* LaTiGe₃(101̄1) (P6₃/mmc, no. 194), outermost layer half a layer of Ge, subsurface Ti: DFT (r2SCAN) work function Φ 4.4 eV
* NbNiB₂(101) (Pnma, no. 62), outermost layer 2 Ni, subsurface 2 B: DFT (r2SCAN) work function Φ 4.4 eV